Calculated properties

compound & system & method & remark & infrared intensity gained (per cell, as that of one line of the same height) [km/mol] \\
\hline
low-cristobalite SiO2(101) (single-silanol coverage: 4.9 nm⁻²) & gain peak (mostly the rock of CH3 bonded to N) in the infrared difference spectrum (after less before, reacting groups only, field normal to the surface, 20 cm-1 line width) of the step Hf-O-H* + Zr(NMe2)4 → Hf-O-Zr(NMe2)3* + HNMe2 (earlier: HfCl4 binds at O-H and loses Cl as HCl, then H2O replaces the grafted group's Cl with OH, releasing HCl (three times)), 1.6 nm² cell & r²SCAN+rVV10 & not checked against measurements; the product may have lower forms & 29 \\
clean Si(001)-2×1 & gain peak (mostly the symmetric N-H stretch of NH2 bonded to Si) in the infrared difference spectrum (after less before, reacting groups only, field normal to the surface, 20 cm-1 line width) of the step NH3(g) → NH2* + H* (at the two atoms of one dimer (bare Si and bare Si)), 2.4 nm² cell & r²SCAN+rVV10 & not checked against measurements; the product may have lower forms & 7.8 \\
β-phase Si3N4 (0001) surface with areal densities of 6.0 OH/nm² and 6.0 NH/nm² & gain peak (mostly the O-H stretch of hydrogen-bonded OH bonded to Si) in the infrared difference spectrum (after less before, reacting groups only, field normal to the surface, 20 cm-1 line width) of the step O-H* + Hf(NMe2)4 → O-Hf(NMe2)3* + HNMe2, 1.5 nm² cell & r²SCAN+rVV10 & not checked against measurements; the product may have lower forms & 4.6 \\